Calculated properties

Crystal, Case, Theory, Remark, "Pd 3d5/2 binding energy (referenced to the Fermi level, calibrated to one measured line) [eV]", Pd 3d5/2 core-level shift with respect to the substrate line [eV]
adsorbate-free Pd(111), "surface Pd atom (bonded to 9 Pd, and to F of the adsorbate; level with the adsorbate-free surface's top heavy atom; one of 8 alike) beside reacted ClF3 (split into Cl (on Pd) and 3 × F (on Pd)), adsorbate coverage of 0.95 per nm²", PBEsol ΔSCF on r2SCAN+rVV10 geometries, "its lab check passed, but had no case like this; other products may be lower", 334.82, -0.27